PBEsol ΔSCF on r²SCAN geometries predicts that a substitutional Nb impurity at the W site (NbW) in 2H-Se₂W (2H polytype, at the measured lattice, charge -1, atom: Se with 2 W at 2.53 Å and 1 Nb at 2.56 Å, 2.6 Å from the defect) (remark: such values missed their lab check, which had only other elements) has a core-level Se 3d binding-energy shift (relative to the perfect crystal) of -0.61 eV. PBEsol ΔSCF on r²SCAN geometries gives Se on Si's site next to Sn on Si's site in diamond cubic Si in Fd-3m (charge 0, atom: Se with 3 Si at 2.53 Å and 1 Sn at 2.70 Å, part of the defect) (remark: such values missed their lab check, which had only other elements; one k-point can split like atoms by about 0.3 eV; less sure, as charge may have moved towards the hole) a core-level Se 3d binding-energy shift (relative to Se on Si's site at charge 0) of -0.12 eV.